Simulation summary

Compound	System	Theory	Remark	Result
interstitial H in a stack of orthorhombic Hf0.5Zr0.5O2 between TiN(111) electrodes with 5.6 more O per nm²	2.5 Å from the outermost atomic plane of the electrode at interface 1, 6.3×10¹³ cm⁻²	DFT-r2SCAN	one site in one model	number of Bader electrons that the electrode gains from the defect -0.37; length of the H atom's shortest bond, to Hf 1.95 Å; Bader charge of the H atom -0.55 e
an O vacancy in a stack of amorphous HfO2 between TiN(001) electrodes with 5.2 more O per nm²	4.2 Å from the electrode's outer plane at interface 2, in the amorphous HfO2, at a site bonded to 4 Hf, 8.6×10¹³ per cm²	LAK	one site in one model; the defect moves or rebonds away from this site; includes another atom's leaving its site; HSE06 and r2SCAN ended in different structures	number of Bader electrons that the electrode gains from the defect 0.66
Si_Hf in the TaN(001)–m-HfO2(001)–TaN(001) capacitor stack	2.5 Å from the outermost atomic plane of the electrode at interface 1, coordinated by 1 N and 6 O, 7.5×10¹³ cm⁻²	LAK	one site in one model	number of Bader electrons that the electrode gains from the defect 0.14; Bader charge of the Si atom 3.25 e
substitutional La at the Zr site in an amorphous ZrO2 stack between TiN(001) electrodes with 5.2 extra O/nm²	in amorphous ZrO2, 8.9 Å from the outermost electrode layer at interface 1, site with 6 O nearest neighbours, areal density 8.6×10¹³ cm⁻²	LAK	one site in one model	number of Bader electrons that the electrode gains from the defect -0.42; Bader charge of the La atom 2.19 e
La substituting for Hf in a W(110)/monoclinic HfO2(010)/W(110) stack	2.6 Å from the outer electrode plane, interface 1, nearest neighbours 5 O, 9.4×10¹³ per cm²	DFT-HSE06	one site in one model	number of Bader electrons that the electrode gains from the defect -0.36; Bader charge of the La atom 1.98 e
oxygen vacancy in a stack of (010)-oriented monoclinic HfO2 between two Mo(110) electrodes	in m-HfO2, 4.4 Å from the outermost atomic plane of the electrode at interface 1, coordinated by 3 Hf, 9.4×10¹³ cm⁻²	DFT-r2SCAN	one site in one model	number of Bader electrons that the electrode gains from the defect 0.28; shortest distance across the vacancy, Hf-Hf 3.35 Å
O_i in the Mo(110)-electrode/amorphous Al2O3/Mo(110)-electrode stack with 6.2 nm⁻² of excess O	1.4 Å from the outermost atomic plane of the electrode at interface 1, 8.9×10¹³ cm⁻²	DFT-HSE06	one site in one model; the defect moves or rebonds away from this site	number of Bader electrons that the electrode gains from the defect -1.02; Bader charge of the O atom -1.38 e
O vacancy in an W(110)-electrode stack of amorphous Al2O3 holding 6.2 more O per nm²	in amorphous Al2O3, 7.9 Å from the outermost electrode layer at interface 2, site with 3 Al nearest neighbours, areal density 8.8×10¹³ cm⁻²	DFT-r2SCAN	one site in one model; unstable Bader basins	number of Bader electrons that the electrode gains from the defect 1.10
interstitial hydrogen in an amorphous HfO2 stack between Ti3AlC(001) electrodes	9.2 Å from the electrode's outermost atomic layer at interface 1, in the amorphous HfO2, 7.2×10¹³ cm⁻²	DFT-r2SCAN	one site in one model	number of Bader electrons that the electrode gains from the defect -0.11; Bader charge of the H atom -0.59 e; length of the H atom's shortest bond, to Hf 2.02 Å
vacant O site in a stack of non-crystalline Al2O3 between TiN(001) contacts with 5.2×10¹⁴ more O atoms per cm²	in amorphous Al2O3, 3.8 Å from the outermost electrode layer at interface 2, site with 3 Al nearest neighbours, areal density 8.6×10¹³ cm⁻²	DFT-HSE06	one site in one model	number of Bader electrons that the electrode gains from the defect 0.73; shortest distance across the vacancy, Al-Al 3.22 Å
interstitial O atom in a symmetric Ru(0001)/amorphous HfO2/Ru(0001) structure	1.5 Å from the outermost atomic plane of the electrode at interface 2, 10.5×10¹³ cm⁻²	DFT-r2SCAN	one site in one model	number of Bader electrons that the electrode gains from the defect -0.98; length of the O atom's shortest bond, to Ru 2.06 Å; Bader charge of the O atom -1.23 e
N_O substitution in the TaN(001)/amorphous Al2O3/TaN(001) sandwich	2.1 Å from the outermost atomic plane of the electrode at interface 1, coordinated by 2 Al and 1 Ta, 8.0×10¹³ cm⁻²	DFT-HSE06	one site in one model	number of Bader electrons that the electrode gains from the defect -0.46; Bader charge of the N atom -2.15 e
interstitial O in a stack of orthorhombic Hf0.5Zr0.5O2 between W(001) electrodes with 6.0 more O per nm²	1.9 Å from the outermost atomic plane of the electrode at interface 1, 7.5×10¹³ cm⁻²	DFT-PBEsol	one site in one model; the defect moves or rebonds away from this site	number of Bader electrons that the electrode gains from the defect -0.97; Bader charge of the O atom -1.22 e
Ru on Al's site in a stack of amorphous Al2O3 between Ru(0001) electrodes	2.0 Å from the outermost atomic plane of the electrode at interface 1, coordinated by 3 O and 2 Ru, 10.5×10¹³ cm⁻²	DFT-r2SCAN	one site in one model	number of Bader electrons that the electrode gains from the defect -0.79; length of the Ru atom's shortest bond, to O 2.02 Å; Bader charge of the Ru atom 0.73 e
N on O's site in a stack of amorphous HfO2 between Pt(111) electrodes	0.9 Å from the outermost atomic plane of the electrode at interface 1, coordinated by 2 Hf and 1 Pt, 9.9×10¹³ cm⁻²	LAK	one site in one model; the defect moves or rebonds away from this site; run without spin	number of Bader electrons that the electrode gains from the defect -0.08; Bader charge of the N atom -0.97 e
N on O's site in a stack of amorphous SiO2 between Pt(111) electrodes	1.3 Å from the outermost atomic plane of the electrode at interface 1, coordinated by 2 Pt and 1 Si, 9.9×10¹³ cm⁻²	DFT-PBEsol	one site in one model	number of Bader electrons that the electrode gains from the defect -0.01; Bader charge of the N atom -1.20 e